DFT results

Task: estimate the TPSSh result for Ca2AlNS2 in Cmc21, orthorhombic.
Answer: computed smallest direct gap 4.061 eV

Q: What does DFT (LDA) give for Ba2InGaO5 in Cm, monoclinic (-0.5% biaxial strain in the (001) plane)?
A: The computed smallest direct gap is 2.090 eV.